Pr2TmCuS5 [Cmc2_1] by r2SCAN shifted to the HSE06 gap => refractive index at 589 nm (along a) 2.63, refractive index at 589 nm (along b) 2.94, refractive index at 589 nm (along c) 2.61
K2NaTlO3 [P2_1/c] by r²SCAN => hole mass (at 13° from [101]) 3.7 m_e, hole mass (at 22° from [10−1]) 16 m_e, hole mass (along b) 16 m_e
La2Rh3IrSn4 [P-4m2] by r²SCAN => computed band gap with spin-orbit coupling 0.00 eV
Rb2TlVCl6 [P21/m] by r2SCAN+U+rVV10 => volume 29.5 Å³ per atom
LaCrMoO6 [P-31c] by HSE => computed least direct gap 2.75 eV
Ba3Tl4Sb4 [Immm], 121Sb Mössbauer spectrum by r2SCAN+rVV10 => mean isomer shift against InSb -0.71 mm/s
Y6GaS4 [Cmcm] by r²SCAN => resistivity times mean free path along worst axis 39.2 ×10⁻¹⁶ Ω m²
K3Nd2YSe6 [C2/m] by r2SCAN+rVV10 => mean electron mass 0.54 electron masses
Ba4YZn5 [P4/mmm] by r²SCAN => states at the Fermi level per eV per atom of its element (Ba 5d) 0.89, states at the Fermi level per eV per atom of its element (Y 4d) 1.22, states at the Fermi level per eV per atom of its element (Zn 3d) 0.008
Sc3IrAg [Cmcm] by r²SCAN => field gradient Vzz (Ag) -2.36 ×10²¹ V/m², field gradient's asymmetry (Ag) 0.01
Ca5Rh2Au [I4/mcm] by r²SCAN => mean Bader charge (Ca) 1.24 e, mean Bader charge (Rh) -2.08 e, mean Bader charge (Au) -2.05 e
SrAgBiTe3 [P21/m] by r2SCAN+rVV10 => energy of formation -0.78 eV per atom